First-principles data

Calculations on Au2AgSn (Pmmn, orthorhombic) with DFT (r2SCAN) yield a worst-axis resistivity scaling figure of merit ρ0 × λ of 15.7 ×10⁻¹⁶ Ω m².
Calculations on BiGaO3 (P21/c, monoclinic) with r²SCAN shifted to the HSE06 gap yield an index of refraction along b at a wavelength of 589 nm of 2.15, a refractive index nc at 589 nm of 2.17 and a refractive index n at 589 nm for polarisation normal to (100) of 2.27.
With DFT (r2SCAN), we obtain for Rh2AuSn2 (P4/mbm, tetragonal) an electron occupation of the 4d subshell per rhodium atom of 8.5, a Rh 4d-band center vs. EF (occupied states) of -2.72 eV, an electron occupation of the 5d subshell per gold atom of 9.7, an Au 5d-band center vs. EF (occupied states) of -4.22 eV, an electron occupation of the 5s subshell per tin atom of 1.3 and a Sn 5s-band center vs. EF (occupied states) of -8.39 eV.
With DFT (r2SCAN), we obtain for Na5PuO5 (C2/m) a shortest Pu–O distance of 2.10 Å and a shortest Na–O distance of 2.24 Å.
Calculations on BaSrZn2In2 (P-3m1, trigonal) with DFT (r2SCAN) yield a real part of the dielectric function at 633 nm of -9.2 and an ε″(633 nm) of 16.
With hybrid DFT (HSE06), we obtain for KTbTe4 (P4/nbm, tetragonal) (remark: 4f levels left out) a computed smallest direct gap of 1.60 eV, a computed band gap including spin-orbit coupling of 0.61 eV and a computed spin-orbit-corrected direct band-gap energy of 1.53 eV.
With DFT (r2SCAN), we obtain for CaYPdAg (F-43m, cubic) an electronic density of states at the Fermi level N(EF) of 0.61 per eV per atom.
Calculations on Sc4Ni2PtCu (R-3m) with DFT (r2SCAN) yield a bandwidth of hyperbolic dispersion of 0.00 eV and an absorptive part ε2 of the interband dielectric function averaged from 800 to 2500 nm of 26.